PET-MAD-S 1.6 (machine-learned potential) gives ordered W1.5Mo1.5BP (space group Amm2) (biaxial ε_∥ = -1%, (001) plane) an elastic strain energy of 3.109 meV atom⁻¹ and a ⟨σ_∥⟩ (tension positive) of -3.835 GPa.
MACE-MPA-0 (machine-learned potential) predicts that ordered Hf0.5Zr0.5GeO4 (space group I-4) (biaxial ε_∥ = -1%, (100) plane) has an elastic strain energy of 2.564 meV atom⁻¹ and a ⟨σ_∥⟩ (tension positive) of -3.884 GPa.
PBEsol gives YSc2InN4 (space group I4/mmm) (uniaxially strained by +0.75% along [100]) an elastic strain energy of 0.564 meV atom⁻¹ and a stress along the uniaxial loading direction (positive for tension) of 2.066 GPa.
GFN1-xTB (tight binding) predicts that Co3NiSi4 (space group R3) (+2.4% strain along the [0001] axis, no transverse cell relaxation) has an elastic strain energy of 3.841 meV atom⁻¹ and a stress along the uniaxial loading direction (positive for tension) of 4.121 GPa.
PBEsol gives ordered MgS0.5Se0.5 (space group P3m1) (uniaxially strained by +2% along [0001]) an elastic strain energy of 1.506 meV atom⁻¹ and a stress along the uniaxial loading direction (positive for tension) of 1.049 GPa.
r2SCAN gives In6PAs5 (space group Cm) (biaxial ε_∥ = -3%, (100) plane) an elastic strain energy of 13.70 meV atom⁻¹ and a ⟨σ_∥⟩ (tension positive) of -2.693 GPa.
rigid-ion Morse (force field) predicts that Cu2O (space group Pn-3m) (biaxial ε_∥ = +3%, (001) plane) has an elastic strain energy of -1.937 meV atom⁻¹ and a ⟨σ_∥⟩ (tension positive) of -0.827 GPa.
rigid-ion Morse (force field) predicts that Ba2TiSnO6 (space group P4/mmm) (-1.6% biaxial strain in the (100) plane) has an elastic strain energy of 5.942 meV atom⁻¹ and a ⟨σ_∥⟩ (tension positive) of -4.558 GPa.
PET-OMat-S+D3(BJ) (machine-learned potential) predicts that rhombohedral BaTiO3 (biaxial ε_∥ = +2.4%, (0001) plane) has an elastic strain energy of 13.07 meV atom⁻¹ and a ⟨σ_∥⟩ (tension positive) of 6.231 GPa.
PBE predicts that Zr2GeSiO8 (space group I-4) (+1.5% biaxial strain in the (110) plane) has an elastic strain energy of 4.611 meV atom⁻¹ and a ⟨σ_∥⟩ (tension positive) of 4.980 GPa.
PET-OMat-S (machine-learned potential) gives Ta3Mn3Sb2 (space group Pmm2) (biaxial ε_∥ = -1.2%, (010) plane) an elastic strain energy of 3.990 meV atom⁻¹ and a ⟨σ_∥⟩ (tension positive) of -3.138 GPa.
MACE-MPA-0 (machine-learned potential) predicts that ScCu2InO4 (space group C2/m) (biaxial ε_∥ = +2%, (010) plane) has an elastic strain energy of 8.127 meV atom⁻¹ and a ⟨σ_∥⟩ (tension positive) of 4.674 GPa.
PET-OMat-S+D3(BJ) (machine-learned potential) predicts that Li2TaNbO6 (space group I4mm) (+1.5% biaxial strain in the (001) plane) has an elastic strain energy of 4.390 meV atom⁻¹ and a ⟨σ_∥⟩ (tension positive) of 3.593 GPa.
PBE gives a 2D form of GeAsSe (-1% in-plane uniaxial strain perpendicular to the shortest lattice vector) an elastic strain energy of 0.400 meV atom⁻¹ and a uniaxial stress (tension positive) of -0.243 N/m.
Stillinger-Weber (force field) predicts that ordered CdS0.25Se0.25Te0.5 (space group Pm) (under biaxial strain of +3% in the (001) plane, other dimensions fixed) has an elastic strain energy of 18.70 meV atom⁻¹ and a ⟨σ_∥⟩ (tension positive) of 3.169 GPa.
PET-OMAD-S (machine-learned potential) predicts that TaNbSe3 (space group P21/m) (uniaxially strained by -1.5% along [010]) has an elastic strain energy of 1.460 meV atom⁻¹ and a stress along the uniaxial loading direction (positive for tension) of -1.582 GPa.
PBEsol predicts that Bi3Sb (space group Pm) (uniaxially strained by +1.5% along [001]) has an elastic strain energy of 1.178 meV atom⁻¹ and a stress along the uniaxial loading direction (positive for tension) of 0.815 GPa.
r2SCAN+D4 gives AlBiO3 (space group R-3) (+2.4% biaxial strain in the (0001) plane) an elastic strain energy of 12.12 meV atom⁻¹ and a ⟨σ_∥⟩ (tension positive) of 5.628 GPa.
LDA predicts that ordered W0.5Mo0.5STe (space group P-6m2) ([11-20]–[0001] shear strain: +1.5%) has an elastic strain energy of 0.379 meV atom⁻¹ and a tangential stress of 0.392 GPa.
r2SCAN gives ZnCd2Hg3S3Te3 (space group Cm) (+1% biaxial strain in the (001) plane) an elastic strain energy of 1.529 meV atom⁻¹ and a ⟨σ_∥⟩ (tension positive) of 0.828 GPa.
SevenNet-0 (machine-learned potential) predicts that Hf2TiVO8 (space group Cm) (biaxial ε_∥ = +1%, (100) plane) has an elastic strain energy of 1.802 meV atom⁻¹ and a ⟨σ_∥⟩ (tension positive) of 2.147 GPa.
PBE predicts that HgSiN2 (space group P3m1) (biaxial ε_∥ = -1.2%, (11-20) plane) has an elastic strain energy of 3.071 meV atom⁻¹ and a ⟨σ_∥⟩ (tension positive) of -3.288 GPa.
SevenNet-0 (machine-learned potential) predicts that Heusler LiIrGa2 (biaxial ε_∥ = -1.5%, (001) plane) has an elastic strain energy of -0.304 meV atom⁻¹ and a ⟨σ_∥⟩ (tension positive) of 0.222 GPa.
LDA gives ordered In0.5Al0.5Bi (space group P-4m2) (biaxial ε_∥ = +2.4%, (001) plane) an elastic strain energy of 6.584 meV atom⁻¹ and a ⟨σ_∥⟩ (tension positive) of 1.234 GPa.